DFT results

Compound & Space group & System & Method & Remark & Result \\
\hline
Au$_{3}$Ag$_{3}$In$_{2}$ & P3m1 & neutral $\mathrm{Ag_{In}}$ defect (next to 3 Ag and 6 In), 32-atom host supercell, chemical potentials taken from the elemental phases & r2SCAN & doubtful & formation energy -0.49 eV \\
Nb$_{2}$CuAl$_{3}$ & R$\bar{3}$m & neutral $\mathrm{Cu_{Al}}$ defect, supercell size: 24 atoms & r2SCAN & - & mean outward shift of the defect site's first shell of neighbours -0.053 Å; largest shift of a host atom 0.082 Å \\
Heusler FeCo$_{2}$Ge & - & - & GAM & - & density of states within about 0.4 eV of the Fermi level 0.594 states/eV per atom; largest spin moment on one atom 3.037 μB \\
EuMgAl3 & F222 & - & r2SCAN & - & density of states within about 0.4 eV of the Fermi level 1.158 states/eV per atom; spin polarisation near the Fermi level 78.32 %; shear modulus (Hill average) 41.68 GPa; Young's modulus (Hill average) 99.46 GPa; largest spin moment on one atom 6.919 μB; Poisson's ratio (Hill average) 0.193 \\
Ta3WSe8 & Cm & neutral Se vacancy (site 4 of 8), 36-atom cell & mBEEF & - & density of states within about 0.4 eV of the Fermi level 0.332 states/eV per atom \\
AuAlClBr$_{3}$ & - & $\mathrm{I_{Br}}$ defect (site 2 of 3) in a sheet, sublattice concentration 1/18 & HSE06 & doubtful & electron affinity 3.04 eV \\
GdFe$_{2}$ & Fd$\bar{3}$m & neutral $\mathrm{C_{i}}$ defect, supercell size: 24 atoms, chemical potential limit: Fe-rich & PBEsol & - & formation energy -0.28 eV \\
Ag$_{8}$Al(100) & I4/mmm & 8.5 Å thick film & PBEsol & - & calculated band gap 0.00 eV \\
Hf$_{6}$In$_{2}$N & P$\bar{3}$m1 & - & vdW-DF3-opt2 & - & density of states within about 0.2 eV of the Fermi level 0.997 states/eV per atom \\
β-NaS & P6$_{3}$/mmc & - & SevenNet-0 (machine-learned potential) & - & shear modulus (Hill average) 10.90 GPa; Young's modulus (Hill average) 28.10 GPa; elastic constant C11 44.26 GPa; elastic constant C12 21.53 GPa; elastic constant C13 12.57 GPa; elastic constant C33 27.16 GPa \\
Nb$_{3}$Se$_{2}$ & - & neutral $\mathrm{V_{Se}}$ defect in a sheet, supercell size: 45 atoms & r2SCAN & - & density of states within about 0.4 eV of the Fermi level 0.446 states/eV per atom \\
Sr2IrAuIn4 & Amm2 & - & vdW-DF3-opt2 & - & density of states within about 0.4 eV of the Fermi level 0.484 states/eV per atom \\